First-principles data

r2SCAN run on SiC (carborundum) in P63mc, No. 186, O interstitial at the C-core 90° basal Shockley partial dislocation, 4H polytype, Burgers vector 1/3⟨1-100⟩, line along ⟨11-20⟩, glide plane (0001), core structure: glide set, with the double-period reconstruction, one defect per 12.3 Å of line (remark: not checked against measurements) finished: charge transition level ε(+1/-1) at the dislocation core, relative to the bulk VBM = 2.24 eV, charge transition level ε(-1/-2) at the dislocation core, relative to the bulk VBM = 2.30 eV, ε(0/-2) − E_VBM in the bulk = 2.03 eV